Q: What does r²SCAN give for tetragonal ordered Ge$_{0.75}$Sn$_{0.25}$ [P-4m2, #115]?
A: The C$_{33}$ is 103.1 GPa, the C$_{44}$ is 52.05 GPa, the polycrystalline Poisson's ratio ν (Hill average) is 0.218, the estimated Vickers hardness (empirical correlation) is 6.335 GPa, the polycrystalline longitudinal elastic wave velocity v$_{l}$ is 4.633 km s⁻¹ and the transverse acoustic velocity v$_{T}$ in polycrystalline form is 2.782 km s⁻¹.

Q: What does GLLB-SC give for MgCdZnO3 [P3m1] (remark: doubtful)?
A: The m$_{h}$* (harmonic average over directions) is 1.305 m_e.

Q: What does MACE-MPA-0 (machine-learned potential) give for tetragonal YScTa$_{2}$O$_{8}$ [I-4, #82]?
A: The formation energy is -3.33 eV atom⁻¹.

Task: estimate the rev-vdW-DF2 result for clausthalite (PbSe).
Answer: formation energy -0.57 eV atom⁻¹
In the lab, it shows a formation enthalpy of -24.6 kcal/mol (298 K).

Q: What does GGA-PBEsol give for monoclinic ordered Hf$_{0.5}$Zr$_{0.25}$Ti$_{0.25}$O$_{2}$ [C2/m, #12]?
A: The length of lattice vector a is 11.70 Å, the unit-cell edge length b is 3.530 Å, the c-axis lattice parameter is 6.062 Å, the density is 8.397 g/cc, the average nearest-neighbor distance is 2.121 Å and the β (conventional cell) is 99.62 deg.

Q: What does MACE-MPA-0 (machine-learned potential) give for tetragonal NiPb$_{3}$P$_{4}$ [I-42m, #121]?
A: The G$_{Hill}$ is 5.74 GPa, the modulus of elasticity (Hill average) is 16.59 GPa, the C$_{11}$ is 55.39 GPa, the C$_{12}$ is 49.86 GPa, the C$_{13}$ is 47.52 GPa and the C$_{33}$ is 60.32 GPa.

Task: estimate the r²SCAN result for hexagonal TiS [P6$_{3}$/mmc, #194] (+0.75% equibiaxial strain in (0001)) (remark: without LO-TO splitting).
Answer: highest optical phonon frequency at Γ 345 1/cm

Q: What does GGA-PBEsol give for a sheet of RbI?
A: The ionization potential (IP) is 5.66 eV.

Q: What does PBE+U give for monoclinic Rb$_{6}$Mn$_{2}$O$_{7}$ [P2$_{1}$/c, #14]?
A: The average volume per atom is 21.5 Å3/atom.

Task: estimate the GW (G₀W₀@PBE) result for Tl2InGaSe4 [I-42m].
Answer: calculated electronic band gap 1.36 eV

Task: estimate the Stillinger-Weber (force field) result for trigonal ordered Cd$_{0.25}$Zn$_{0.75}$S$_{0.75}$Se$_{0.25}$ [P3m1, #156] ((0001) biaxial strain, ε$_{∥}$ = +4.5%, ε$_{⊥}$ = 0) (remark: without LO-TO splitting).
Answer: highest optical phonon frequency at Γ 413 1/cm

Task: estimate the r²SCAN result for orthorhombic ordered Ta$_{0.5}$Nb$_{0.5}$As$_{0.25}$P$_{0.75}$ [Pmm2, #25] (-1.2% [100] uniaxial strain).
Answer: average volume per atom 16.2 Å3/atom

Q: What does HSE06 give for TiSiC2 [P63mc]?
A: The calculated direct band gap is 1.869 eV.

Q: What does PBE+D3(BJ) give for rhombohedral Ga$_{2}$Te$_{3}$ [R-3m, #166]?
A: The average volume per atom is 25.8 Å3/atom.

Q: What does HSEsol give for orthorhombic ordered Ba$_{0.5}$Sr$_{0.5}$Zr$_{0.5}$Ti$_{0.5}$O$_{3}$ [Pmm2, #25]?
A: The calculated electronic band gap is 3.93 eV.

Task: estimate the r²SCAN result for cubic Ca$_{3}$Cd$_{8}$ [Im-3m, #229] (in the Ca$_{3}$Au$_{8}$ lattice) (remark: doubtful).
Answer: DOS near E$_{F}$ (about ±0.4 eV) 0.402 states/eV per atom